{"compound": "Ni_W in free-standing monolayer 2H-WS2", "method": "r²SCAN+rVV10 with spin–orbit coupling", "remark": "such values missed their lab check", "transition level above valence band (-1/-2) [eV]": 2.15, "transition level below conduction band (-1/-2) [eV]": -0.43, "transition level relative to the vacuum level (-1/-2) [eV]": -3.58}
{"compound": "tetragonal HfO2", "system": "interstitial Mo atom", "method": "r²SCAN with HSE06 band edges", "remark": "a lower state may be missing; less sure for a partly filled d or f shell; a charge may not be stable; the host's gap may be too narrow", "transition level above valence band (+2/+1) [eV]": 4.39, "transition level below conduction band (+2/+1) [eV]": 1.98, "transition level above valence band (+1/0) [eV]": 4.61, "transition level below conduction band (+1/0) [eV]": 1.76}
{"compound": "free-standing monolayer 2H-WSe2 with O replacing Se next to a vacancy of Se in the opposite Se plane", "method": "dielectric-dependent range-separated hybrid r²SCAN", "remark": "such values missed their lab check", "transition level above valence band (+1/0) [eV]": -0.11, "transition level below conduction band (+1/0) [eV]": 2.69, "transition level relative to the vacuum level (+1/0) [eV]": -5.88, "transition level above valence band (0/-1) [eV]": 1.97, "transition level below conduction band (0/-1) [eV]": 0.60, "transition level relative to the vacuum level (0/-1) [eV]": -3.79}
{"compound": "wurtzite ZnO", "system": "Ti atom occupying a Zn lattice site", "method": "HSE06 + a hydrogenic model with r²SCAN's band mass", "remark": "less sure for a partly filled d or f shell; the host's gap may be too narrow; this method missed its lab check", "transition level above valence band (+2/+1) [eV]": 2.41, "transition level below conduction band (+2/+1) [eV]": 0.13, "transition level above valence band (+1/0) [eV]": 2.51, "transition level below conduction band (+1/0) [eV]": 0.03}
{"compound": "diamond cubic Si", "space_group": "Fd-3m, No. 227", "system": "interstitial F atom adjacent to a substitutional Au dopant, μ_tot(q = +2) = 0 μB, μ_tot(q = +1) = 1 μB", "method": "r²SCAN", "remark": "it has rearranged away from the named sites; one charge would lose its carrier to a band; this method missed its lab check", "transition level above valence band (+2/+1) [eV]": -0.05, "transition level below conduction band (+2/+1) [eV]": 0.82}
{"compound": "monoclinic ordered Ga0.125Al0.875N", "space_group": "Cm, No. 8", "system": "As atom occupying a Ga lattice site, chemically ordered alloy", "method": "G₀W₀@r²SCAN + r²SCAN relaxation energies", "remark": "a charge may not be stable; the host's gap may be too narrow; not converged with the cell's size; not checked against measurements", "transition level above valence band (0/-1) [eV]": 4.96, "transition level above valence band (-1/-2) [eV]": 4.87}
{"compound": "one excess Al atom in hydrogenated a-SiN at 20 at.% H", "system": "average of the lowest-energy sites of the cells", "method": "r²SCAN+rVV10 on r²SCAN geometries", "remark": "not checked against measurements; the glass is a bond-switching model; an electronic state is unsure; charge or spin leaves the guest in some cells; the guest binds to a flaw of the glass in some cells", "transition level above valence band (+1/0) [eV]": 3.03}
{"compound": "B-Ta2O5", "space_group": "C2/c, No. 15", "system": "Cl atom occupying an O lattice site, site 4e (2 × Ta, mean bond length 1.91 Å)", "method": "DD-RSH-CAM", "remark": "this method missed its lab check", "transition level above valence band (+1/0) [eV]": 5.14, "transition level below conduction band (+1/0) [eV]": 0.51}
{"compound": "sinoite (Si2ON2)", "system": "Cu atom occupying a Si lattice site", "method": "r²SCAN with HSE06 band edges", "remark": "less sure for a partly filled d or f shell; the host's gap may be too narrow; this method missed its lab check", "transition level above valence band (+1/0) [eV]": 0.49, "transition level below conduction band (+1/0) [eV]": 6.12, "transition level above valence band (0/-1) [eV]": 1.68, "transition level below conduction band (0/-1) [eV]": 4.94, "transition level above valence band (-1/-2) [eV]": 3.14, "transition level below conduction band (-1/-2) [eV]": 3.48}
{"compound": "zinc blende GaP", "space_group": "F-43m, No. 216", "system": "interstitial H atom adjacent to a vacancy on the Ga sublattice, lowest-energy configuration for each charge state", "method": "r²SCAN", "remark": "not checked against measurements", "transition level above valence band (-1/-2) [eV]": 0.59, "pressure coefficient of the transition level's height above the valence band (-1/-2) [meV/GPa]": -9, "pressure coefficient of the transition level's depth below the conduction band (-1/-2) [meV/GPa]": -10}
{"compound": "quartz (SiO2)", "space_group": "P3_221, No. 154", "system": "interstitial Au atom", "method": "HSE06", "remark": "a lower state may be missing; spin-orbit coupling matters here, and is left out; less sure for a partly filled d or f shell; the carriers may be the host's own; a charge may not be stable; the host's gap may be too narrow; this method missed its lab check", "transition level above valence band (+2/+1) [eV]": 0.73, "transition level below conduction band (+2/+1) [eV]": 7.09}
{"compound": "cubic BAs", "system": "interstitial H atom", "method": "HSE06", "remark": "not checked against measurements", "transition level above valence band (+1/0) [eV]": 0.70, "transition level below conduction band (+1/0) [eV]": 1.13, "transition level above valence band (0/-1) [eV]": 0.97, "transition level below conduction band (0/-1) [eV]": 0.86}